DFT results

Formula & Space group & Case & Method & Result \\
\hline
fluorite-type CoSi$_{2}$ & - & +2% biaxial strain in the (001) plane, other dimensions held & GFN1-xTB (tight binding) & energy relative to the unstrained cell 11.66 meV/atom; mean in-plane stress, positive in tension 6.434 GPa \\
trigonal Al$_{3}$PAs$_{2}$ & P3m1, trigonal & -1.2% biaxial strain in the (0001) plane & PBEsol & energy relative to the unstrained cell 3.487 meV/atom; mean in-plane stress, positive in tension -2.083 GPa \\
GeSiO4 & C2 & +3% biaxial strain in the (001) plane & PBE & energy relative to the unstrained cell 5.858 meV/atom; mean in-plane stress, positive in tension 2.016 GPa \\
Gd2AuSn4 & P-4m2 & -1.2% uniaxial strain along [100] & SevenNet-l3i5 (machine-learned potential) & energy relative to the unstrained cell 0.328 meV/atom; uniaxial stress, positive in tension -0.324 GPa \\
rutile-type CuF$_{2}$ & P4$_{2}$/mnm, tetragonal & -1.2% biaxial strain in the (001) plane & MACE-MPA-0 (machine-learned potential) & energy relative to the unstrained cell 0.648 meV/atom; mean in-plane stress, positive in tension -0.814 GPa \\
tetragonal Ge$_{2}$SiN$_{4}$ & I$\bar{4}$2d, tetragonal & -2.25% biaxial strain in the (100) plane & r2SCAN & energy relative to the unstrained cell 10.57 meV/atom; mean in-plane stress, positive in tension -6.814 GPa \\
monoclinic Y$_{2}$GeSiO$_{7}$ & Cm, monoclinic & +1% uniaxial strain along [001] & MACE-MPA-0+D3(BJ) (machine-learned potential) & energy relative to the unstrained cell 0.448 meV/atom; uniaxial stress, positive in tension 1.054 GPa \\
cubic ReSTe & F$\bar{4}$3m, cubic & +4.5% shear strain between [001] and [110] & PBE & energy relative to the unstrained cell 6.715 meV/atom; shear stress 2.137 GPa \\
monoclinic molybdenum manganese oxide (MoMn$_{3}$O$_{8}$) & P2/m, monoclinic & +2% biaxial strain in the (001) plane & SevenNet-l3i5 (machine-learned potential) & energy relative to the unstrained cell 4.956 meV/atom; mean in-plane stress, positive in tension 3.854 GPa \\
trigonal cobalt zinc oxide (CoZnO$_{2}$) & P3m1, trigonal & +1.2% biaxial strain in the (0001) plane & PET-OMat-S (machine-learned potential) & energy relative to the unstrained cell 2.349 meV/atom; mean in-plane stress, positive in tension 2.427 GPa \\
cubic intermetallic Mo$_{3}$Ir & Pm$\bar{3}$n, cubic & +1.5% biaxial strain in the (110) plane & PET-OMat-S (machine-learned potential) & energy relative to the unstrained cell 7.133 meV/atom; mean in-plane stress, positive in tension 4.817 GPa \\
monoclinic Li$_{4}$TiCO$_{6}$ & C2, monoclinic & -2% biaxial strain in the (001) plane & r2SCAN & energy relative to the unstrained cell 3.356 meV/atom; mean in-plane stress, positive in tension -2.724 GPa \\